[r2SCAN] TiCo4Ge3 (space group I4/mmm): density of states within about 0.2 eV of the Fermi level = 0.246 states/eV per atom, spin polarisation near the Fermi level = 72.86 %, largest spin moment on one atom = 1.082 μB
[PBEsol] ZrNi2P2 (space group I4/mmm, tetragonal): density of states within about 0.2 eV of the Fermi level = 0.378 states/eV per atom, Drude plasma energy (mean over directions) = 4.131 eV, Drude plasma energy (in the basal plane) = 4.101 eV, Drude plasma energy (along c) = 4.189 eV, resistivity times mean free path, ρλ (mean over directions) = 14.04 10⁻¹⁶ Ω m², resistivity times mean free path, ρλ (in the basal plane) = 14.65 10⁻¹⁶ Ω m²
[HSE06] TaW3CN3 (space group P3m1, trigonal): density of states within about 0.2 eV of the Fermi level = 0.562 states/eV per atom
[PBEsol] TiTaNbIr (space group F-43m, cubic): density of states within about 0.2 eV of the Fermi level = 0.737 states/eV per atom, mean Fermi velocity = 3.722 10⁵ m/s
[r2SCAN] Ta2Ti3C2N3 (space group P-6m2, hexagonal): density of states within about 0.2 eV of the Fermi level = 0.423 states/eV per atom, spin polarisation near the Fermi level = 12.76 %, largest spin moment on one atom = 0.600 μB
[AM05] YCuInAl4 (space group P4/mmm, tetragonal): density of states within about 0.2 eV of the Fermi level = 0.389 states/eV per atom
[HSE06] ordered Zr0.75Hf0.25N (space group Pmm2, orthorhombic): density of states within about 0.2 eV of the Fermi level = 0.193 states/eV per atom
[r2SCAN] Y3Si2 (space group P4/mbm): density of states within about 0.2 eV of the Fermi level = 0.810 states/eV per atom
[PBEsol] Ti4Ru3Al (space group P4/mmm, tetragonal): density of states within about 0.2 eV of the Fermi level = 0.644 states/eV per atom, shear modulus (Hill average) = 88.17 GPa, Young's modulus (Hill average) = 229.3 GPa, elastic constant C11 = 345.4 GPa, elastic constant C12 = 115.8 GPa, elastic constant C13 = 145.6 GPa
[LDA] BaCu2As2 (space group P4/nmm), +1.2% shear strain between [001] and [100]: density of states within about 0.2 eV of the Fermi level = 0.368 states/eV per atom, energy relative to the unstrained cell = 0.585 meV/atom, shear stress = 0.812 GPa
[r2SCAN] ZrRhPdCu (space group Pmmm, orthorhombic): density of states within about 0.2 eV of the Fermi level = 0.206 states/eV per atom, mean Fermi velocity = 4.038 10⁵ m/s
[r2SCAN] BaLa3Zn2 (space group P4mm, tetragonal) (remark: doubtful): density of states within about 0.2 eV of the Fermi level = 0.883 states/eV per atom
[OFR2] NiSn (space group P63/mmc, hexagonal), +0.75% strain applied along the [0001] axis: density of states within about 0.2 eV of the Fermi level = 0.520 states/eV per atom, mean Fermi velocity = 7.000 10⁵ m/s, energy relative to the unstrained cell = 0.363 meV/atom, uniaxial stress, positive in tension = 1.044 GPa
[HSE12s] SrNi2As2 (space group I4/mmm, tetragonal), under biaxial strain of +3% in the (100) plane, other dimensions fixed: density of states within about 0.2 eV of the Fermi level = 0.387 states/eV per atom, energy relative to the unstrained cell = 14.07 meV/atom, mean in-plane stress, positive in tension = 3.687 GPa
[HISS] Zr2TaC3 (space group Immm): density of states within about 0.2 eV of the Fermi level = 0.175 states/eV per atom
[HSE06] YPdP (space group P63/mmc, hexagonal), (0001) biaxial strain, ε = +1% (remark: doubtful: the k-mesh, or the interpolation on it, may be too coarse): density of states within about 0.2 eV of the Fermi level = 0.261 states/eV per atom
[LDA] Sc2ZnIn (space group P4/mmm, tetragonal), +4.5% [100]/[001] shear strain: density of states within about 0.2 eV of the Fermi level = 0.764 states/eV per atom, mean Fermi velocity = 2.659 10⁵ m/s, energy relative to the unstrained cell = 9.611 meV/atom, shear stress = 3.561 GPa
[PBEsol] Ta2HfAsP2 (space group Amm2, orthorhombic): density of states within about 0.2 eV of the Fermi level = 0.651 states/eV per atom, shear modulus (Hill average) = 110.0 GPa, Young's modulus (Hill average) = 274.4 GPa, Drude plasma energy (mean over directions) = 3.093 eV, resistivity times mean free path, ρλ (mean over directions) = 17.04 10⁻¹⁶ Ω m², Poisson's ratio (Hill average) = 0.248
[MS-PBEl] SrCaPt2Zn (space group Imm2, orthorhombic): density of states within about 0.2 eV of the Fermi level = 0.417 states/eV per atom
[LDA] Hf2ZnGa5 (space group Cmmm, orthorhombic): density of states within about 0.2 eV of the Fermi level = 0.418 states/eV per atom
[PBEsol+U] BaIn2O2 (space group I41/amd, tetragonal), cell parameters taken from BaAu2O2: density of states within about 0.2 eV of the Fermi level = 0.633 states/eV per atom
[LDA] Mg4CuSi (space group I422, tetragonal): density of states within about 0.2 eV of the Fermi level = 0.352 states/eV per atom
[MS-PBEl] Ta2Pd (space group Fmmm, orthorhombic): density of states within about 0.2 eV of the Fermi level = 0.744 states/eV per atom, mean Fermi velocity = 4.600 10⁵ m/s, energy relative to the P4/nmm structure = 17.28 meV/atom
[LDA] CoCu2In2 (space group P3m1), at 16 GPa: density of states within about 0.2 eV of the Fermi level = 0.654 states/eV per atom, largest spin moment on one atom = 0.000 μB